Compound, Symmetry, System, Theory, Remark, Defect formation enthalpy ΔHf [eV]
Cd4S2SeTe, "R3m, #160", "neutral Vac_Te defect, 32-atom cell, from the pure elements", WC, doubtful: it includes the strain energy of another functional's geometry, 1.64
ordered NbAs0.5P0.5, "Cc, #9", "neutral Li_i defect, 32-atom cell, from the pure elements", PET-MAD-S 1.6 (machine-learned potential), -, 0.58
ordered Ga0.6Al0.4P, "Cm, #8", "neutral Ga_Al defect (site 2 of 2), 30-atom cell, from the pure elements", PBE, -, 0.42
C2NbSi, "P3m1, #156", "neutral Vac_C defect (site 4 of 6), 48-atom cell, from the pure elements", LDA, doubtful: it includes the strain energy of another functional's geometry, 0.27
orthorhombic BaO3Ti, -, "neutral O_i defect, under +2.4% of biaxial strain in the (001) plane, 30-atom cell, from the pure elements", MACE-MPA-0 (machine-learned potential), -, 2.08
AlAsGa2Sb2, "Cm, #8", "neutral Vac_Ga defect (next to 1 As and 3 Sb), 36-atom cell, from the pure elements", LDA, doubtful: it includes the strain energy of another functional's geometry, 2.74
Ge7Si6Sn, "Cm, #8", "neutral Li_i defect, 42-atom cell, from the pure elements", PET-OMat-S (machine-learned potential), -, -0.10
Ag2O8ReTc, "I-4, #82", "neutral Vac_O defect (next to 1 Tc), 24-atom cell, from the pure elements", PBE, -, 3.05